We ran rev-vdW-DF2 on the reaction SiH2Br* → SiH2* + Br* on Si-terminated C49-TiSi2(021) (axes a < c < b) and found that its d(Si–Br) at the transition state for the bond being cleaved is 2.60 Å, its ν‡ (magnitude of the imaginary frequency, fixed slab) is 119 cm⁻¹, its net Bader charge on the adsorbate in the activated complex is -0.52 e and its zero-point energy contribution to the forward activation barrier is -0.06 eV.

We ran rev-vdW-DF2 on Br atom transfer from adsorbed SiBr3 to the Si-terminated (112) surface of tetragonal WSi2, leaving SiBr2* (remark: the saddle has no imaginary mode on a rigid slab; the saddle is mainly another motion than the bond's breaking) and found that its d(Si–Br) at the transition state for the bond being cleaved is 2.42 Å, its net Bader charge on the adsorbate in the activated complex is -0.42 e and its zero-point energy contribution to the forward activation barrier is -0.02 eV.

We ran rev-vdW-DF2 on the reaction SiBrN(CH3)2* → SiN(CH3)2* + Br* on Si-terminated Mo3Si(110) and found that its d(Si–Br) at the transition state for the bond being cleaved is 3.10 Å, its ν‡ (magnitude of the imaginary frequency, fixed slab) is 97 cm⁻¹, its net Bader charge on the adsorbate in the activated complex is -0.35 e and its zero-point energy contribution to the forward activation barrier is -0.04 eV.

When the reaction SiBr2N(CH3)2* → SiBrN(CH3)2* + Br* on Si-terminated tetragonal MoSi2(112) is calculated with rev-vdW-DF2, the d(Si–Br) at the transition state for the bond being cleaved is 2.56 Å, the ν‡ (magnitude of the imaginary frequency, fixed slab) is 15 cm⁻¹, the net Bader charge on the adsorbate in the activated complex is -0.54 e and the zero-point energy contribution to the forward activation barrier is -0.02 eV.

When SiH2Br(ads) → SiH2(ads) + Br(ads) on the Mo(321) surface is calculated with rev-vdW-DF2, the d(Si–Br) at the transition state for the bond being cleaved is 2.51 Å, the ν‡ (magnitude of the imaginary frequency, fixed slab) is 32 cm⁻¹, the net Bader charge on the adsorbate in the activated complex is -0.67 e and the zero-point energy contribution to the forward activation barrier is -0.01 eV.

We ran rev-vdW-DF2 on the reaction SiBr* + H* → HBr* + Si* on Si-terminated NbSi2(10-12) (remark: the saddle has no imaginary mode on a rigid slab) and found that its d(Si–Br) at the transition state for the bond being cleaved is 3.11 Å, its Br-H bond length in the transition state (forming bond) is 1.50 Å, its net Bader charge on the adsorbate in the activated complex is -0.35 e and its zero-point energy contribution to the forward activation barrier is -0.04 eV.

When the reaction SiBr4* → SiBr3* + Br* on Si-terminated ZrSi2(021) (axes c < a < b) is calculated with rev-vdW-DF2, the d(Si–Br) at the transition state for the bond being cleaved is 2.45 Å, the ν‡ (magnitude of the imaginary frequency, fixed slab) is 36 cm⁻¹, the net Bader charge on the adsorbate in the activated complex is -0.38 e and the zero-point energy contribution to the forward activation barrier is -0.02 eV.

When the reaction SiHBr3* → SiHBr2* + Br* on Si-terminated TiSi(210) (axes b < c < a) is calculated with rev-vdW-DF2 (remark: it probably has a faster way to split), the d(Si–Br) at the transition state for the bond being cleaved is 2.96 Å, the ν‡ (magnitude of the imaginary frequency, fixed slab) is 34 cm⁻¹, the net Bader charge on the adsorbate in the activated complex is -1.02 e and the zero-point energy contribution to the forward activation barrier is 0.01 eV.

When SiBr4* → SiBr3* + Br* on Si-terminated HfSi(210) (b < c < a) is calculated with rev-vdW-DF2, the d(Si–Br) at the transition state for the bond being cleaved is 2.38 Å, the ν‡ (magnitude of the imaginary frequency, fixed slab) is 52 cm⁻¹, the net Bader charge on the adsorbate in the activated complex is -0.42 e and the zero-point energy contribution to the forward activation barrier is -0.02 eV.

We ran rev-vdW-DF2 on surface decomposition of SiBr2N(CH3)2* to SiBrN(CH3)2* + Br* on the Si termination of TaSi2(10-12) and found that its d(Si–Br) at the transition state for the bond being cleaved is 2.90 Å, its ν‡ (magnitude of the imaginary frequency, fixed slab) is 57 cm⁻¹, its net Bader charge on the adsorbate in the activated complex is -0.74 e and its zero-point energy contribution to the forward activation barrier is -0.02 eV.

When the reaction SiH3Br* → SiH3* + Br* on W(110) is calculated with rev-vdW-DF2 (remark: it probably has a faster way to split; the saddle is mainly another motion than the bond's breaking; further bonds break past the saddle), the d(Si–Br) at the transition state for the bond being cleaved is 2.44 Å, the ν‡ (magnitude of the imaginary frequency, fixed slab) is 313 cm⁻¹, the net Bader charge on the adsorbate in the activated complex is -0.68 e and the zero-point energy contribution to the forward activation barrier is -0.04 eV.